strontium titanium oxide (Sr2Ti2O5) (No. 123), (101) face, terminated by half a layer of Sr, with TiO beneath / DFT-r2SCAN / scalar surface stress ½ Tr f (positive if tensile) 0.9 N/m
Ba3 Cl2 O5 Tb2 (No. 139), (001) face, Cl-terminated, with Ba beneath / DFT-r2SCAN (remark: 4f levels left out) / scalar surface stress ½ Tr f (positive if tensile) 0.5 N/m